Simulation summary

| formula | symmetry | theory | result |
|---|---|---|---|
| Al2In2NP3 | P3m1 | Hartree-Fock | atomic volume 21.0 Å³/atom |
| Sr2BiCl | R-3m | PBEsol | enthalpy of formation -1.46 eV atom⁻¹ |